Computed values

9R-BaRuO3, point defect S(O) (site 2 of 2), 1 in 18
functional: r²SCAN+D3(BJ)-ATM
density of states N(E) averaged over approximately E_F ± 0.4 eV: 0.591 states/eV per atom

CoNi2AgAl4 (P4/mmm)
functional: r²SCAN+rVV10
density of states N(E) averaged over approximately E_F ± 0.4 eV: 0.320 states/eV per atom
spin polarisation near the Fermi level: -15.21 %
largest atomic spin magnetic moment: 1.085 Bohr magnetons

SrPtZn (P6_3/mmc)
functional: PBEsol
remark: doubtful
density of states N(E) averaged over approximately E_F ± 0.4 eV: 0.351 states/eV per atom

CrRuIr6 (P4/mmm), point defect Ag(Ir) (site 1 of 2), 1 in 24
functional: r2SCAN
density of states N(E) averaged over approximately E_F ± 0.4 eV: 0.887 states/eV per atom
spin polarisation near the Fermi level: 7.03 %
net magnetic moment of the simulation cell (spin only): 9.257 Bohr magnetons
largest atomic spin magnetic moment: 2.719 Bohr magnetons

La3Pt4Zn4 (Immm)
functional: r2SCAN
density of states N(E) averaged over approximately E_F ± 0.4 eV: 0.484 states/eV per atom

TiV2Cr (P4/mmm), neutral vanadium on the Cr site, 32-atom cell
functional: PBEsol
density of states N(E) averaged over approximately E_F ± 0.4 eV: 1.420 states/eV per atom

FeIr6Ga5 (C2/m)
functional: r²SCAN+rVV10
density of states N(E) averaged over approximately E_F ± 0.4 eV: 0.470 states/eV per atom
spin polarisation near the Fermi level: -19.49 %
largest atomic spin magnetic moment: 3.399 Bohr magnetons

Zr3NiO (Cmcm)
functional: PBEsol
density of states N(E) averaged over approximately E_F ± 0.4 eV: 0.688 states/eV per atom